First-principles data

formula & case & method & remark & result \\
\hline
decomposition of surface-bound CH2NH2 to surface-bound CH2 and NH2 on aluminum-terminated Al3Ta(110) & - & harmonic transition-state theory on r2SCAN+rVV10//rev-vdW-DF2 & the same calculation in rev-vdW-DF2 missed its lab check on barriers & log10 of the forward rate constant in s⁻¹ at 200 °C -2.7; log10 of the forward rate constant in s⁻¹ at 300 °C 0.3; log10 of the forward rate constant in s⁻¹ at 400 °C 2.4; log10 of the reverse reaction rate per site in s⁻¹ at unit coverages and 300 °C -6.7 \\
the reaction OSiO* → SiO* + O* on Mo(110) & - & harmonic transition-state theory on RPBE//rev-vdW-DF2 & - & log10 of the forward rate constant in s⁻¹ at 200 °C 11.8; log10 of the forward rate constant in s⁻¹ at 300 °C 12.0; log10 of the forward rate constant in s⁻¹ at 400 °C 12.1; log10 of the reverse reaction rate per site in s⁻¹ at unit coverages and 300 °C 5.6 \\
reaction MoCl* + H* → Mo* + HCl* on Mo/Si-terminated tetragonal MoSi2(110) & - & harmonic transition-state theory on RPBE//rev-vdW-DF2 & a lower minimum lies just before the saddle & log10 of the forward rate coefficient in s⁻¹ per surface site at 200 °C, for unit coverages of the reactants -9.8; log10 of the forward rate coefficient in s⁻¹ per surface site at 300 °C, for unit coverages of the reactants -5.9; log10 of the forward rate coefficient in s⁻¹ per surface site at 400 °C, for unit coverages of the reactants -3.1 \\
elementary step CH2NH2* → CHNH2* + H* at the Ni/Si-terminated (111) surface of NiSi & - & harmonic transition-state theory on r2SCAN+rVV10//rev-vdW-DF2 & the same calculation in rev-vdW-DF2 missed its lab check on barriers & log10 of the forward rate constant in s⁻¹ at 200 °C 0.3; log10 of the forward rate constant in s⁻¹ at 300 °C 2.7; log10 of the forward rate constant in s⁻¹ at 400 °C 4.4; log10 of the reverse reaction rate per site in s⁻¹ at unit coverages and 300 °C -0.5 \\
the reaction Ir(Me-amd)* → Ir(CH3NC(CH3)NCH2)* + H* on Ir(111) & Me-amd: N,N'-dimethylacetamidinate & harmonic transition-state theory on RPBE//rev-vdW-DF2 & - & log10 of the forward rate constant in s⁻¹ at 200 °C -1.0; log10 of the forward rate constant in s⁻¹ at 300 °C 1.2; log10 of the forward rate constant in s⁻¹ at 400 °C 2.7; log10 of the reverse reaction rate per site in s⁻¹ at unit coverages and 300 °C 4.0 \\
CH2NH* → CHNH* + H* on the Si-terminated C54-TiSi2(111) surface & - & harmonic transition-state theory on rev-vdW-DF2 & this method missed its lab check on barriers & log10 of the forward rate constant in s⁻¹ at 200 °C 5.9; log10 of the forward rate constant in s⁻¹ at 300 °C 7.1; log10 of the forward rate constant in s⁻¹ at 400 °C 8.0; log10 of the reverse reaction rate per site in s⁻¹ at unit coverages and 300 °C 7.3; log10 of the reaction probability per incident gas molecule at 300 °C 0.0 \\
Al(C2H5)3* → Al(C2H5)2* + C2H5* on O-precovered, Al-terminated RuAl(100) (15.8 O/nm²) & 1.07 nm² surface supercell & harmonic transition-state theory on optB88-vdW//rev-vdW-DF2 & the same calculation in rev-vdW-DF2 missed its lab check on clean surfaces' barriers; the surface itself rearranges; an adsorbed state may be short-lived; it may split as it lands; may include a further rebuilding of the surface; may be too fast, as any rise to the separated fragments isn't counted & log10 of the forward rate constant in s⁻¹ at 200 °C 11.4; log10 of the forward rate constant in s⁻¹ at 300 °C 11.6; log10 of the forward rate constant in s⁻¹ at 400 °C 11.7 \\
decomposition of surface-bound SiI2OH to surface-bound SiI2 and OH on silicon-terminated Mo3Si(110) & - & harmonic transition-state theory on optB88-vdW//rev-vdW-DF2 & the same calculation in rev-vdW-DF2 missed its lab check on barriers & log10 of the forward rate constant in s⁻¹ at 200 °C 1.5; log10 of the forward rate constant in s⁻¹ at 300 °C 3.4; log10 of the forward rate constant in s⁻¹ at 400 °C 4.8; log10 of the reverse reaction rate per site in s⁻¹ at unit coverages and 300 °C 6.5 \\